{"formula": "YScGa2N4", "sg": "P4mm", "xc": "SCAN", "remark": "doubtful", "hole effective mass (harmonic mean over directions) [m_0]": 0.424}